DFT results

crystal & symmetry & system & functional & work function [eV] \\
\hline
orthorhombic La3Si (010) & Pnma, #62 & - & DFT-r2SCAN & 2.49 \\
orthorhombic Hf3SiO (010) & Cmcm, #63 & - & r2SCAN+rVV10 & 3.79 \\
tetragonal Ni2EuSb2 (105) & I4/mmm, #139 & - & r2SCAN+rVV10 & 3.75 \\
MAX-phase SnHf2N (10-13) & - & - & DFT-r2SCAN & 3.94 \\
cubic AlOsNb6 (210) & Pm-3, #200 & - & DFT-r2SCAN & 4.08 \\
HfZr2Rh3 & Cmcm & (201) surface & r2SCAN+rVV10 & 4.05 \\
Ti4MnRu3 & P4/mmm & (112) surface & DFT-r2SCAN & 3.95 \\
tetragonal TcTa3 (103) & P4/mmm, #123 & - & DFT-r2SCAN & 4.38 \\